TASK on r²SCAN geometries predicts that monoclinic β-Ga₂O₃ (C2/m) with 4.17% of the Ga atoms replaced by Re (1.6×10²¹ cm⁻³) (periodic supercell, dopant charge state q = 0, site next to 6 O, undoped r2SCAN cell parameters, site point group m, SOC not included) (remark: not checked against measurements; dopant states pin the Fermi level, so the carrier count is an estimate) has a majority-channel Re d-level centroid in the conduction band, E − E_VBM of 7.27 eV, an E_d,min − E_V for the majority-spin Re d level in the conduction band of 6.85 eV, a top of the majority-spin Re d level in the conduction band above the valence band edge of 7.68 eV, a percent occupancy of the majority-spin Re d resonant level in the conduction band of 0.0 % and a Re weight of the majority-spin Re d level in the conduction band of 36 %.